Simulation summary

Hg₃Cd₃S₃Te₂Se (P31m, #157) | PBE+D3(BJ) (remark: doubtful: it includes the strain energy of another functional's geometry) | alloy formation enthalpy from the P3m1 parent compounds CdHgSTe and CdHgSSe: -1.101 meV atom⁻¹